Calculated properties

rev-vdW-DF2 run on the reaction cyclo[C(CH2CH3)(O)CCHCHCH]* → cyclo[C(CH2CH3)(O)CCCHCH]* + H* on Ru(10-15) finished: breaking C-H bond distance at the TS = 1.60 angstrom, absolute value of the transition-state imaginary frequency, frozen slab = 835 cm^-1, net charge on the adsorbate at the saddle point (Bader partitioning) = -1.21 e, ΔZPE‡ (forward) = -0.16 eV